Computed values

pristine Al(111), surface Al atom (bonded to 8 Al, and to O of the adsorbate; level with the adsorbate-free surface's top heavy atom; one of 2 alike) beside reacted dicobalt hexacarbonyl tert-butylacetylene (rearranged), coverage 0.91 per nm² by RPBE ΔSCF on r2SCAN+rVV10 geometries (remark: its lab check passed, but had no case like this; other products may be lower) => core-level Al 2p3/2 binding energy (from the Fermi level, calibrated to one measured line) 73.11 eV, core-level Al 2p3/2 binding-energy shift (relative to the substrate's own line) 0.46 eV
fluorine-terminated alpha-Al2O3(0001) with 15.3 bridging fluorine atoms per square nanometer, surface Al atom (bonded to 2 F and 3 O; 1.1 Å below the adsorbate-free surface's top heavy atom) beside reacted CH2 (turned into CH2F (with F from the slab, on Al)), coverage 0.73 per nm² by PBEsol ΔSCF on r2SCAN+rVV10 geometries (remark: its lab check passed, but had no case like this; its calibration, in a metal, may not carry over; other products may be lower) => core-level Al 2p3/2 binding energy (from the vacuum level of the adsorbate-free surface, calibrated to one measured line) 81.45 eV
AlN(10-10), with one OH on each top Al and one H on each top N, Al atom (bonded to 3 Cl, and to O of the surface) of intact adsorbed AlCl3, coverage 1.08 per nm² by r2SCAN ΔSCF on r2SCAN+rVV10 geometries (remark: its lab check passed, but had no case like this; the surface is metastable, as it has a lower form; its calibration, in a metal, may not carry over; a bond of the surface opens) => core-level Al 2p3/2 binding energy (from the vacuum level of the adsorbate-free surface, calibrated to one measured line) 79.01 eV